Computed values

lithium chromium fluoride (Li3CrF4) (space group P4/mmm) | r²SCAN+U | volume 11.6 Å³ per atom
thorium silver silicide (Th2AgSi3) (space group Imm2) | DFT-r2SCAN | density 8.49 g/cm³ | cohesive energy 5.39 eV/atom | states at Fermi level 0.486 per eV per atom
antiperovskite Lu3InN (space group Pm-3m) | DFT-PBEsol | formation energy -1.08 eV per atom
potassium copper indium sulfide (KCuIn2S4) (space group I-4) | DFT-r2SCAN | formation energy -0.77 eV per atom
intermetallic Sr5Au4 (space group P21/c) | DFT-PBEsol | formation energy -0.67 eV per atom
SnCl4 (tetrachlorostannane) (space group P-43m) | r²SCAN+rVV10 | formation energy -1.18 eV per atom
intermetallic LaBi3 (space group Pm-3m) | DFT-r2SCAN | phonon-limited resistivity at 300 K along the best direction in r2SCAN 34.80 μΩ cm
intermetallic Li5Hg3 (space group P63/mcm) | DFT-PBEsol | volume 18.3 Å³ per atom
LiAlSn2As4 (space group I-4), gap: G0W0, wavelength: 589, thickness: 100 | r²SCAN+rVV10 | calculated Kane energy of the transition across the least direct gap 5.30 eV
Na2Ca(CO3)2 (space group P1) | DFT-r2SCAN | density 2.57 g/cm³ | cohesive energy 5.43 eV/atom; vs measured: Na2Ca(CO3)2 (nyerereite, Cmc21): density = 2.47 g/cm³
tantalum niobium oxide (TaNbO5) (space group Cm) | r²SCAN+D4 | formation energy -3.01 eV per atom
nickel cadmium hydride (Ni3CdH) (space group Pm-3m) | DFT-r2SCAN | volume 10.3 Å³ per atom
intermetallic MgIn2 (space group I4/mmm) | r²SCAN, for the best-conducting or the mean polarisation | energy of the lowest plasmon for the best-conducting or the mean polarisation 11.37 eV
Zn(BH4)2 (space group I4122) | DFT-r2SCAN | formation energy -0.06 eV per atom
Zr3Al (space group Pm-3m) | DFT-PBEsol | phonon-limited resistivity at 300 K 32.4 μΩ cm; vs measured: resistivity = 93 μΩ cm (293 K)
NaOCN (space group Pnma) | DFT-r2SCAN | magnetic moment 0.00 μB per atom